{"formula": "Y2ScCuAg2O6", "sg": "C2", "xc": "r2SCAN", "electron band mass [m_e]": 0.67}
{"formula": "Ba2SeTe", "sg": "P4/mmm", "xc": "r2SCAN", "mean atomic volume [Å3/atom]": 40.6}
{"formula": "LaZnAl intermetallic", "sg": "C2/m", "xc": "r2SCAN", "calculated bandgap energy [eV]": 0.00}
{"formula": "RhCo7 intermetallic", "sg": "Fm-3m", "xc": "HSE06", "calculated bandgap energy [eV]": 0.00}
{"formula": "LiPtGa intermetallic", "sg": "P6_3/mmc", "xc": "r2SCAN+SOC", "average DOS within approximately ±0.2 eV of the Fermi level [states/eV per atom]": 0.311}
{"formula": "MgAg2GeTe4", "sg": "I-42m", "xc": "r2SCANh", "calculated bandgap energy [eV]": 0.87}
{"formula": "Ba2NH (barium hydride nitride)", "sg": "P-3m1", "xc": "HSE06", "calculated Eg^dir [eV]": 2.411}
{"formula": "Hf3TaS6Te2", "sg": "C2/m", "xc": "LDA", "average DOS within approximately ±0.4 eV of the Fermi level [states/eV per atom]": 0.359}
{"formula": "Li2TaNbSe6", "sg": "R3", "xc": "LAK", "electron band mass [m_e]": 0.60}
{"formula": "Ca6MgCd3Al2 intermetallic", "sg": "I4mm", "xc": "r2SCAN", "average DOS within approximately ±0.4 eV of the Fermi level [states/eV per atom]": 0.559}
{"formula": "Ti5WGa2", "sg": "I4/mmm", "xc": "PBEsol", "lowest q = 0 optical phonon frequency ν_opt (minus sign if imaginary) [cm^-1]": 106.9, "e-ph resistivity at 300 K (I ∥ ab) [uOhm cm]": 58.07, "c-axis electron-phonon resistivity at 300 K [uOhm cm]": 117.6, "λ": 0.715, "electron mean free path (EMFP) at 300 K [nm]": 1.706}
{"formula": "LuSc3S4F4", "sg": "I4mm", "case": "+1.5% (110) biaxial strain", "xc": "r2SCAN", "remark": "doubtful", "ε(0)": 23.3}
{"formula": "lithium strontium silver oxide (LiSr2AgO4)", "sg": "P4/mmm", "case": "+1.5% uniaxial deformation along [001]", "xc": "r2SCAN", "strain energy [meV atom⁻¹]": 1.541, "applied uniaxial stress (σ > 0 for tension) [GPa]": 2.363}
{"formula": "Li2CaMgBr4Cl2", "sg": "P1", "case": "ε = +2% along [010], all other strain components zero", "xc": "PBEsol", "lowest q = 0 optical phonon frequency ν_opt (minus sign if imaginary) [cm^-1]": 54.10, "average ε∞": 3.303, "directionally averaged long-wavelength refractive index": 1.817}
{"formula": "NbRuPdCu intermetallic", "sg": "Pmmm", "xc": "PBEsol", "average DOS within approximately ±0.2 eV of the Fermi level [states/eV per atom]": 0.270, "mean Fermi velocity ⟨vF⟩ [10⁵ m/s]": 4.480}
{"formula": "Ca4PCl5", "sg": "C2/m", "case": "-2% uniaxial strain along [100]", "xc": "PBEsol", "mean atomic volume [Å3/atom]": 26.4}
{"formula": "barium iridium zinc nitride (Ba2IrZnN)", "sg": "P4/mmm", "case": "+2% uniaxial deformation along [110]", "xc": "r2SCAN", "mean atomic volume [Å3/atom]": 25.6}
{"formula": "Sn3PtS4Se2Te2", "sg": "P1", "xc": "BEEF-vdW", "remark": "doubtful: it relaxed to a cell whose proportions differ from the given one's by over 8%", "enthalpy of formation [eV per atom]": -0.32}
{"formula": "hafnium copper selenide (HfCu3Se4)", "sg": "P-43m", "xc": "r2SCAN", "average DOS within approximately ±0.4 eV of the Fermi level [states/eV per atom]": 0.691, "max. Γ phonon freq. (computed cell) [cm^-1]": 261.2}
{"formula": "rhombohedral barium bismuth oxide", "case": "applied [1-100]–[0001] shear of +3.38%", "xc": "LAK", "remark": "doubtful: the cells may differ in a second way, such as a distortion that only some of them made, so their differences needn't come from the stated change", "calculated Eg^dir [eV]": 1.411}
{"formula": "VPd2Au intermetallic", "sg": "P4/mmm", "case": "-1.5% uniaxial deformation along [100]", "xc": "AM05", "average DOS within approximately ±0.2 eV of the Fermi level [states/eV per atom]": 0.862, "mean Fermi velocity ⟨vF⟩ [10⁵ m/s]": 4.240}
{"formula": "CdHg4S4Se", "sg": "R3m", "xc": "Stillinger-Weber (force field)", "mean atomic volume [Å3/atom]": 25.6}
{"formula": "Zn3HgS3Te", "sg": "Pmm2", "xc": "r2SCAN", "mean atomic volume [Å3/atom]": 23.1}
{"formula": "TiTeHI", "sg": "R3m", "xc": "HSE06+D3", "mass density [g cm⁻³]": 6.166, "⟨dNN⟩ [Å]": 2.430, "a-axis lattice constant [Å]": 3.569, "lattice parameter c [Å]": 22.22, "⟨dNN⟩ (Te site, 6-fold coordination) [Å]": 2.766}
{"formula": "palladium copper germanide (Pd3Cu2Ge)", "sg": "Cmmm", "case": "-3% uniaxial deformation along [010]", "xc": "PBEsol", "average DOS within approximately ±0.2 eV of the Fermi level [states/eV per atom]": 0.257, "strain energy [meV atom⁻¹]": 4.560, "applied uniaxial stress (σ > 0 for tension) [GPa]": -3.555}
{"formula": "rubidium calcium chloride (RbCa2Cl5)", "sg": "Immm", "xc": "LDA", "remark": "without LO-TO splitting", "ω_max(Γ) [cm^-1]": 283}
{"formula": "KTlH2F4", "sg": "I422", "xc": "r2SCAN", "lowest q = 0 optical phonon frequency ν_opt (minus sign if imaginary) [cm^-1]": 57.05, "average ε∞": 2.388, "directionally averaged long-wavelength refractive index": 1.545, "birefringence Δn (ne − no)": -0.001}
{"formula": "Li2Tl2STeSe2", "sg": "P1", "xc": "HSEsol", "bulk modulus B [GPa]": 32}
{"formula": "zirconium molybdenum nitride (ZrMoN)", "sg": "P4/nmm", "case": "ε = +1% along [110], all other strain components zero", "xc": "PBEsol", "calculated bandgap energy [eV]": 0.00}
{"formula": "CsPbBr3 (caesium lead bromide)", "sg": "Cmcm", "case": "+3.6% (010) biaxial strain", "xc": "PBEsol", "lowest q = 0 optical phonon frequency ν_opt (minus sign if imaginary) [cm^-1]": 24.31, "average ε∞": 4.367, "directionally averaged long-wavelength refractive index": 2.090}
{"formula": "titanium molybdenum tungsten carbide (Ti2Mo3WC3)", "sg": "P3m1", "xc": "PBEsol", "mass density [g cm⁻³]": 9.063, "⟨dNN⟩ [Å]": 2.101, "a-axis lattice constant [Å]": 3.011, "lattice parameter c [Å]": 14.09, "⟨dNN⟩ (Mo site, 3-fold coordination) [Å]": 2.099}
{"formula": "Ag2ZnSnS4", "sg": "I-42m", "case": "+1% biaxial strain in the (001) plane", "xc": "HSE06", "calculated bandgap energy [eV]": 1.37}